DD-PBE0 gives amorphous Ga₂O₃ with one O atom replaced by N (at an O site originally bonded to Ga at 1.82 Å, Ga at 1.87 Å, Ga at 2.16 Å) (remark: a learned potential made the glass; not checked against measurements, and a related check on crystals missed; one site in one model) a reaction energy for filling the oxygen vacancy with ½N₂ (charge state 0 → -1, Fermi level at the CBM, negative if favorable) of -1.37 eV and a reaction energy for filling the oxygen vacancy with ½N₂ (charge state +2 → -1, Fermi level at the CBM, negative if favorable) of -3.71 eV.
HSE gives O-site Cl in amorphous In-Ga mixed oxide ([In]:[Ga] = 3:1) (mean over sites) (remark: a learned potential made the glass; not checked against measurements; the sites that gave a value needn't be typical) a reaction energy for filling the oxygen vacancy with ½Cl₂ (charge state 0 → +1, Fermi level at the CBM, negative if favorable) of -1.64 eV.
r²SCAN gives amorphous InGaZnO₄ with one O atom replaced by F (at an O site originally bonded to Ga at 1.81 Å, Zn at 2.00 Å, In at 2.10 Å) (remark: a learned potential made the glass; not checked against measurements; one site in one model) a reaction energy for filling the oxygen vacancy with ½F₂ (charge state 0 → +1, Fermi level at the CBM, negative if favorable) of -4.56 eV and a reaction energy for filling the oxygen vacancy with ½F₂ (charge state +2 → +1, Fermi level at the CBM, negative if favorable) of -4.21 eV.
HSE gives fluorine incorporated in place of oxygen in an amorphous oxide of In, Ga and Zn in the atomic ratio 2:1:2 (at an O site originally bonded to Zn at 1.97 Å, In at 2.04 Å, In at 2.09 Å) (remark: a learned potential made the glass; not checked against measurements; one site in one model) a reaction energy for filling the oxygen vacancy with ½F₂ (charge state 0 → +1, Fermi level at the CBM, negative if favorable) of -4.77 eV and a reaction energy for filling the oxygen vacancy with ½F₂ (charge state +2 → +1, Fermi level at the CBM, negative if favorable) of -5.08 eV.